Computed values

Formula	Symmetry	Method	Result
IrPS	P2₁3	PET-OMat-S (machine-learned potential)	highest zone-centre vibration of the computed cell 458.4 cm⁻¹
Ba₃Bi₂Ca₃H₃Sb	R32	SevenNet-0 (machine-learned potential)	highest zone-centre vibration of the computed cell 776.4 cm⁻¹; energy of mixing from BaCaBiH and BaCaSbH in the P-6m2 structure 0.985 meV/atom
zincblende germanium carbide	F4̄3m	r2SCAN	highest zone-centre vibration of the computed cell 762.4 cm⁻¹; energy of mixing from Ge and C in the Fd-3m structure 312.0 meV/atom
Br₄Cs₂I₂Th	C2/m	PBEsol	highest zone-centre vibration of the computed cell 185.0 cm⁻¹; energy of mixing from Cs2ThI6 and Cs2ThBr6 in the P-3m1 structure 2.607 meV/atom; shear modulus (Hill average) 2.95 GPa; Young's modulus (Hill average) 8.09 GPa; Poisson's ratio (Hill average) 0.372; longitudinal speed of sound in a polycrystal 1.727 km/s